With DFT (r2SCAN), we obtain for β′-NbRu a density of states within about 0.2 eV of the Fermi level of 1.067 states/eV per atom and a mean Fermi velocity of 4.975 10⁵ m/s.
With DFT (PBE), we obtain for CdMgSeTe (P4/mmm) (on the lattice of HgMgSeTe) a density of states within about 0.2 eV of the Fermi level of 0.140 states/eV per atom and a mean Fermi velocity of 5.210 10⁵ m/s.